Bi2Mn2Ba2O in P63/mmc, at T = 600 K by r²SCAN+rVV10 → phonon frequency below which 50% of the heat is carried 42 1/cm, phonon frequency below which 90% of the heat is carried 69 1/cm
VZnSiO5 in P-1, at T = 600 K by r²SCAN+U → phonon frequency below which 50% of the heat is carried 87 1/cm, phonon frequency below which 90% of the heat is carried 433 1/cm
Ti2BaO5 in C2, at T = 300 K by r²SCAN → phonon frequency below which 50% of the heat is carried 54 1/cm, phonon frequency below which 90% of the heat is carried 307 1/cm
RuGaO4 in P21/c, at T = 600 K by r²SCAN → phonon frequency below which 50% of the heat is carried 93 1/cm, phonon frequency below which 90% of the heat is carried 236 1/cm
MoGaO4 in I41md, at T = 600 K by r²SCAN+U → phonon frequency below which 50% of the heat is carried 84 1/cm, phonon frequency below which 90% of the heat is carried 258 1/cm
TiRb2P2 in Ibam, at T = 300 K by r²SCAN+rVV10 → phonon frequency below which 50% of the heat is carried 56 1/cm, phonon frequency below which 90% of the heat is carried 352 1/cm
CrBaS2 in P4/nmm, at T = 300 K by r²SCAN → phonon frequency below which 50% of the heat is carried 55 1/cm, phonon frequency below which 90% of the heat is carried 209 1/cm
CuCaSi4O10 in P4/ncc, at T = 300 K by r²SCAN → phonon frequency below which 50% of the heat is carried 107 1/cm, phonon frequency below which 90% of the heat is carried 402 1/cm